Simulation summary

BaRh2Si9 in C2/c, no. 15, (010) facet, a half-occupied layer of Si termination above Ba
functional: r2SCAN meta-GGA
surface energy: 1.20 J/m2

O6Ti2W in P-31m, no. 162, (10-10) facet, TiO2 termination above WO2
functional: r2SCAN meta-GGA
surface energy: 1.49 J/m2

CaCuO2 in P4/mmm, (001) surface, ending in half a plane of Ca over CuO2
functional: r2SCAN meta-GGA
remark: The ionisation energy lies outside the usual range, so it may be wrong
surface energy: 1.36 J/m2

ClInS4Sb2 in C2/m, no. 12, (20-1) facet, a half-occupied layer of S termination above Sb2Cl
functional: r2SCAN+rVV10
surface energy: 0.36 J/m2

normal spinel Mg2O4Ti, (110) facet, a half-occupied layer of MgO2 termination above MgTiO2
functional: r2SCAN meta-GGA
surface energy: 1.90 J/m2

petedunnite (CaO6Si2Zn) in C2/c, no. 15, (110) facet, O termination above Zn
functional: r2SCAN meta-GGA
surface energy: 0.91 J/m2

β-MgPd3, (111) facet, MgPd3 termination above MgPd3
functional: r2SCAN meta-GGA
surface energy: 1.37 J/m2

Au3In2 in P-3m1, no. 164, (10-11) facet, Au termination above AuIn2
functional: r2SCAN meta-GGA
surface energy: 0.83 J/m2

CsNdP4O12 in P21, (001) surface, ending in O over P and O
functional: r2SCAN meta-GGA
surface energy: 0.29 J/m2

C4H8Li2O8 in P-1, (012) surface, ending in CHO2 over LiC2H3O
functional: r2SCAN+rVV10
surface energy: 0.71 J/m2

ILaO in P4/nmm, no. 129, (001) facet, I termination above La
functional: r2SCAN+rVV10
surface energy: 0.14 J/m2

Co3Ga4Mn in P4/mmm, no. 123, (001) facet, a half-occupied layer of Mn termination above Ga
functional: r2SCAN meta-GGA
surface energy: 1.48 J/m2

double perovskite Ba2O6SbY, (110) facet, 2 O termination above Ba2YSbO2
functional: r2SCAN meta-GGA
surface energy: 1.62 J/m2

Mg4VN4 in P-1, (001) surface, ending in half a plane of Mg over N
functional: r2SCAN meta-GGA
surface energy: 1.27 J/m2

AgCdInSe3 in Cm, (010) surface, ending in AgCdInSe3 over AgCdInSe3
functional: r2SCAN+rVV10
surface energy: 0.44 J/m2

Ba2ZnSe3 in Pnma, (100) surface, ending in Ba over Se, half a plane of Ba, Se, Zn and Se
functional: r2SCAN+rVV10
surface energy: 0.72 J/m2